the aqueous cleavage of the Si-O bond of SiF3-OSiH3 (a cluster model of SiO2) by H3PO4, 1 further explicit water, etchant at 1 mol/L, a second alternative to the lowest path found, associative path; r²SCAN-D4/SMD//B3LYP-D4 (remark: this method missed its lab check); Gibbs energy barrier at 25 °C (largest rise from the reactants or any minimum reached first) 55.0 kJ/mol
Nb3B4 (Immm); RPBE + Boltzmann transport (remark: the same calculation in r2SCAN missed its lab check); phonon-limited resistivity at 673 K (along a) 23.2 μΩ cm; phonon-limited resistivity at 673 K (along b) 30.1 μΩ cm; phonon-limited resistivity at 673 K (along c) 32.8 μΩ cm; phonon-limited resistivity at 673 K (averaged over directions) 28.1 μΩ cm
β-Si3N4 (P63/m), pair made of a substitutional hafnium impurity at the silicon site and a substitutional boron impurity at the silicon site, charge -1, atom: N with 1 B at 1.52 Å, 1 Si at 1.67 Å and 1 Hf at 1.97 Å, 1.5 Å from the defect; r²SCAN ΔSCF (remark: such values missed their lab check); core-level N 1s binding-energy shift (relative to the same site in the perfect crystal) -1.74 eV; core-level N 1s binding-energy shift (relative to the mean over N's sites in the perfect crystal) -2.04 eV; initial-state part of the N 1s shift (relative to the same site in the perfect crystal) -1.50 eV; final-state (screening) part of the N 1s shift (relative to the same site in the perfect crystal) -0.24 eV
CoCp(CO)2 adsorbed on hydroxylated monoclinic HfO2(001), with 7.6 bridging OH per nm², undissociated, 0.95 molecules/nm²; r²SCAN+rVV10; deformation energy of the surface 0.16 eV; deformation energy of the adsorbate 0.01 eV; interaction energy of the deformed adsorbate and surface -1.02 eV; nonlocal dispersion term of the adsorption energy -0.46 eV
Si (Fd-3m), Mo on Si's site at the 90° Shockley partial, Burgers vector 1/6⟨112⟩, line along ⟨110⟩, glide plane (111), core structure: glide set, with the double-period reconstruction, one defect per 15.4 Å of line; HSE06 on r²SCAN geometries (remark: not checked against measurements); most stable charge state (at the core, Fermi level at mid-gap) -1 e; most stable charge state (in the bulk, Fermi level at mid-gap) 0.00 e; transition level above the bulk valence band (0/-1, at the core) 0.44 eV; transition level above the bulk valence band (0/-1, in the bulk) 1.12 eV
polar Pca2_1 Hf0.5Zr0.5O2(001) slab between two RuAl(110) electrodes held at the same potential, N = 8 cation planes, ordered alloy, CsCl-type RuAl electrodes strained to the film, abrupt, single domain, P zero in cubic fluorite, 1/2 extra F per outermost cation at the top interface, P pointing away from the bottom interface; LDA on r²SCAN+rVV10 geometries (remark: not checked against measurements); out-of-plane electric field in the film (negative if it opposes the polarization) 2.6 MV/cm
cobalt interstitial in amorphous HfAl2O5, charge state q = +2, arithmetic mean over cells; DD-PBE0 on r²SCAN geometries (remark: not checked against measurements; a learned potential made the glass; a lower path may be missing); barrier to migrate 10 Å from its lowest site 2.15 eV
gaseous Ru(allyl)2(cod), name: bis(allyl)(1,5-cyclooctadiene)ruthenium; binary-encounter-Bethe (BEB) theory on G0W0 levels//ωB97X-D3(BJ) (remark: not checked against measurements); total electron-impact ionization cross section at 50 eV 45.5 Å²; total electron-impact ionization cross section at 70 eV 47.3 Å²; total electron-impact ionization cross section at 100 eV 45.5 Å²; total electron-impact ionization cross section at 200 eV 35.6 Å²; total electron-impact ionization cross section at 500 eV 20.7 Å²; total electron-impact ionization cross section at 1000 eV 12.5 Å²
Cu (Fm-3m), gallium as a solute on the (111) face, Ga adatom at an hcp hollow site on the terrace, unreconstructed vicinal (557) surface, A-type steps, terrace width 12.4 Å, one Ga per 7.6 Å of step length; DFT (PBEsol); height above the unrelaxed terrace 1.89 Å; shortest Ga-Cu distance 2.44 Å
bond scission of adsorbed PF2O that gives PFO* and F* on platinum (111); harmonic transition-state theory on RPBE//rev-vdW-DF2; log10 of the forward rate constant in s⁻¹ (200 °C) -5.7; log10 of the forward rate constant in s⁻¹ (300 °C) -2.5; log10 of the forward rate constant in s⁻¹ (400 °C) -0.2; log10 of the backward rate constant in s⁻¹ (300 °C, per site at unit coverages) 6.7
ClF3 adsorbed on bare Ni(111), coverage 1.20 per nm², reacted: split into Cl (on Ni) and 3 × F (on Ni), 3 Cl-F bonds opened; vdW-DF2 (remark: the same calculation in r2SCAN+rVV10 missed its lab check); reactive adsorption energy from the gas (negative if exothermic) -8.79 eV
TaAs (I41md), free-standing 2.93 nm thick (001) film, 20 atomic layers, unlike faces with the top one Ta-terminated, 300 K, current along the less conductive in-plane <100> axis, by projection on atomic spheres; r2SCAN meta-GGA (remark: magnetic here, unlike the bulk, perhaps spuriously); share of the ballistic conductance (layer 7 from the top, Ta) 5.1 %; share of the ballistic conductance (layer 8 from the top, As) 0.7 %; share of the ballistic conductance (layer 9 from the top, Ta) 3.8 %; share of the ballistic conductance (layer 10 from the top, As) 0.7 %; share of the ballistic conductance (layer 11 from the top, Ta) 4.4 %; share of the ballistic conductance (layer 12 from the top, As) 0.7 %
Si2CN4 (Aea2), substitutional beryllium impurity at the silicon site; HSE06 hybrid DFT; zero phonon line (electron capture at charge -1) 4.07 eV; relaxation energy (electron capture at charge -1) 0.65 eV; mean phonon energy (electron capture at charge -1) 117 meV; lower bound on the Huang Rhys factor (electron capture at charge -1) 5.5; classical barrier to nonradiative capture (electron capture at charge -1) 4.54 eV; emission peak if radiative (electron capture at charge -1) 3.43 eV
O-vacancy defect in a-In-Ga-Zn-O of metal composition In:Ga:Zn = 2:3:1 (atomic), 174-atom cell, configuration 4; HISS (remark: a learned potential made the glass; not checked against measurements); transition level below conduction band (+2/0, between each charge's most stable site) 0.13 eV
AlNi3 (Pm-3m), anti-site disordering, LRO parameter η = 0.90 (η = 1 perfectly ordered, η = 0 random), spins initialized parallel; DFT (PBEsol); shortest distance from Al to the nearest Al 2.60 Å; shortest distance from Al to the nearest Ni 2.37 Å; shortest distance from Ni to the nearest Ni 2.41 Å
RhAl (Pm-3m), in tension along [110], other stresses relaxed; r2SCAN meta-GGA (remark: past the first instability in r2SCAN); transverse strain (along [001], at 25% tensile strain) -2.1 %; transverse strain (along [001], at 27.5% tensile strain) -2.0 %; transverse strain (along [001], at 30% tensile strain) -1.7 %